Simulation summary

Formula, Space group, System, Theory, Result
hafnium zirconium germanide HfZrGe2, Pmc21, "(1 1 0)-oriented surface, 9.4 Å film", r²SCAN, DOS within ~0.2 eV of E_F 0.545 states/eV per atom
FeCoNi3, R3m, "(11-20) surface, 4.9 Å film", LDA, DOS within ~0.2 eV of E_F 1.306 states/eV per atom; spin polarization around the Fermi energy -73.26 %; largest single-site spin moment (m_max) 2.996 μ_B
Pd6NiAl2 intermetallic, Fmmm, -, SOGGA, DOS within ~0.2 eV of E_F 0.614 states/eV per atom
Co5Cu2, Immm, "(100) surface, 4.9 Å film", AM05, DOS within ~0.2 eV of E_F 1.073 states/eV per atom; largest single-site spin moment (m_max) 1.866 μ_B
TiBi2 intermetallic, Fddd, "(0 1 0)-oriented surface, 5.1 Å film", r2SCAN+D3(BJ)-ATM, DOS within ~0.2 eV of E_F 0.728 states/eV per atom
NbZnGa intermetallic, P4/nmm, -, PBEsol, DOS within ~0.2 eV of E_F 0.230 states/eV per atom
tantalum niobium germanide Ta4NbGe3, I4/mcm, "(0 0 1)-oriented surface, 11.4 Å film", PBEsol, DOS within ~0.2 eV of E_F 0.541 states/eV per atom
TiNbMnRu intermetallic, P4mm, "(1 1 0)-oriented surface, 10.7 Å film", PBEsol, DOS within ~0.2 eV of E_F 0.768 states/eV per atom
ZrIrPtZn, I-4m2, "(100) surface, 6.1 Å film", PBEsol, DOS within ~0.2 eV of E_F 0.887 states/eV per atom
barium calcium niobium oxide Ba2CaNbO6, C2/m, "(0 1 0)-oriented surface, 11.9 Å film", EV93, DOS within ~0.2 eV of E_F 1.021 states/eV per atom
niobium vanadium silicide Nb2VSi2, P4/mbm, "(1 0 0)-oriented surface, 13.0 Å film", HSE06, DOS within ~0.2 eV of E_F 0.341 states/eV per atom
MgScHf intermetallic, -, "(100) film, about 8 Å thick, with In for the outermost Mg", LDA, DOS within ~0.2 eV of E_F 1.148 states/eV per atom